Calculated properties

According to B3LYP-D4/C-PCM with no outer waters, the uncharged aqueous species [ZrBr(OH)₃(H₂O)₂] (singlet with a distorted octahedral ligand arrangement) has a bond length from Zr to Br of 2.758 Å, a shortest bond length from Zr to hydroxide of 1.977 Å, a longest bond length from Zr to hydroxide of 2.001 Å and a bond length from Zr to water of 2.345 Å.